Calculated properties

With r2SCAN molecular dynamics, we obtain for one impact of a neutral 25 eV Ar atom on AlN(0001), with NH2 on three in four of the top Al atoms and NH3 on the rest (incident along the normal, on a line that passes 0.88 Å from H 0.5 Å above the top and 0.77 Å from H 0.3 Å above the top, slab at 0 K, depths below the host's highest atom, negative above it) (remark: one trajectory, not a mean) a distance from the projectile to its nearest atom (at 1.2 fs) of 3.02 Å, a distance from the projectile to its nearest atom (at 7.1 fs) of 2.41 Å, a distance from the projectile to its nearest atom (at 13 fs) of 1.90 Å, a distance from the projectile to its nearest atom (at 20.4 fs) of 1.73 Å, a distance from the projectile to its nearest atom (at 35.5 fs) of 1.65 Å and a distance from the projectile to its nearest atom (at 71.1 fs) of 2.27 Å.
With r2SCAN molecular dynamics, we obtain for one impact of a neutral 25 eV H atom on restructured bare β-Si3N4(0001) surface (incident along the normal, aimed at a point 0.1 Å from the highest Si atom, on a line that passes 0.10 Å from Si 0.6 Å below the top and 1.66 Å from N at the top, slab at 0 K, depths below the host's highest atom, negative above it) (remark: the pseudopotentials make the closest collision's repulsion too low; one trajectory, not a mean) a distance from the projectile to its nearest atom (at 0.1 fs) of 2.97 Å, a distance from the projectile to its nearest atom (at 1 fs) of 2.44 Å, a distance from the projectile to its nearest atom (at 1.9 fs) of 1.81 Å, a distance from the projectile to its nearest atom (at 2.9 fs) of 1.19 Å, a distance from the projectile to its nearest atom (at 4 fs) of 0.69 Å and a distance from the projectile to its nearest atom (at 4.6 fs) of 0.83 Å.